First-principles data

When ordered Sn0.75Ge0.25F2 in C2 is calculated with DFT (PBE), the electron effective mass is 0.71 m_0.

We ran DFT (PBEsol) on ordered Ga0.5Sc1.5BN3 in Cm (remark: doubtful) and found that its electron effective mass is 0.83 m_0.

We ran DFT (PBE) on ZrSiO4 in P2 and found that its electron effective mass is 0.63 m_0.

We ran DFT (PBEsol) on ordered AlAs0.25P0.75 in P-43m and found that its electron effective mass is 0.29 m_0.

When Sc4InN5 in I4/mmm is calculated with DFT (PBE) (remark: doubtful: the gap is so narrow that the bands may be inverted), the electron effective mass is 0.24 m_0.

When GeSb2S2Te2 in R3m is calculated with rSCAN (remark: doubtful: the gap is so narrow that the bands may be inverted), the electron effective mass is 0.10 m_0.

When a sheet of MoSeTe in P-3m1 (1L) is calculated with RPBE (remark: doubtful), the electron effective mass is 0.68 m_0.

We ran DFT (PBE) on CsRbTeSe4 in Cm and found that its electron effective mass is 0.43 m_0.

When a sheet of BN in Fmm2 (2 monolayers) is calculated with GLLB-SC, the electron effective mass is 0.50 m_0.

When In2Ga3AlAsP5 in P1 is calculated with PBE+D3, the electron effective mass is 0.09 m_0.

We ran rev-vdW-DF2 on Al3GaNAs3 in Cm and found that its electron effective mass is 0.11 m_0.

We ran vdW-DF2 on a sheet of ZrGeTe4 in Cmc21 (1L) and found that its electron effective mass is 0.49 m_0.